First-principles data

1. NaCl-type NU: vdW-DF3-opt2 U spin moment 1.04 μB [observed: ordered moment 0.75 μB (for U)]
2. rock-salt OU: RPBE U spin moment 1.67 μB